Computed values

| Crystal | Symmetry | Case | Theory | Result |
|---|---|---|---|---|
| Ac2BrInSe4 | Pbam | - | r²SCAN+rVV10 | cell volume per atom 27.3 Å3/atom |
| BiCsS2 | R-3m | - | r²SCAN+rVV10 | cell volume per atom 30.1 Å3/atom |
| Cs3Co2O5 | Pm | - | r²SCAN+U | mass density 4.80 g/cm^3 |
| LaScSb | I4/mmm | element: F | r²SCAN+rVV10 | magnitude of ΔV per incorporated F atom 4.1 Å³ |
| CaMnO6Tc2 | R3 | - | HSE06 hybrid DFT | total magnetic moment per atom 0.10 μ_B/atom |
| TlCuZnSe2 | I-4m2 | - | r2SCAN meta-GGA | cell volume per atom 22.4 Å3/atom |
| CdZnV4O8 | I-4 | - | r²SCAN+U | cell volume per atom 11.2 Å3/atom |
| FeO3Sc | Pm-3m | - | r²SCAN+U | formation energy -2.09 eV/atom |